{"compound": "the gas-phase protolysis RhCl3 + PH3 → Rh(PH2)Cl2 + HCl", "method": "r²SCAN-D4//ωB97X-D3(BJ)", "remark": "the same calculation in ωB97M-V missed its lab check on activation energies; the saddle lies below the separated products; a ground state's spin is unsure", "activation enthalpy at 298 K (from separated reactants, singlet path) [kJ/mol]": -98.2}
{"compound": "gas-phase silyl group transfer between MoI4 and SiH2Cl2 producing Mo(SiHCl2)I3 and HI", "method": "ωB97M-V//ωB97X-D3(BJ) (ωB97X-V for some structures)", "remark": "not checked against measurements", "activation enthalpy at 298 K (from separated reactants, triplet path) [kJ/mol]": 117.9}
{"compound": "gas-phase protolysis Ti(N(CH3)2)3Cp + HCOOH → Ti(N(CH3)2)3(HCOO) + CpH", "method": "PW6B95-D3(BJ)//ωB97X-D3(BJ)", "remark": "the same calculation in ωB97M-V missed its lab check on activation energies; part of the path wasn't followed, so the barrier may be higher", "activation enthalpy at 298 K (from separated reactants, singlet path) [kJ/mol]": 75.9}
{"compound": "the gas-phase protolysis Rh(EtCp)(CO)2 + N2H4 → Rh(NH2NH)(CO)2 + EtCpH", "system": "EtCpH: 1-ethylcyclopentadiene", "method": "PBE0-D3(BJ)//ωB97X-D3(BJ)", "remark": "the same calculation in ωB97M-V missed its lab check on activation energies", "activation enthalpy at 298 K (from separated reactants, singlet path) [kJ/mol]": 105.3}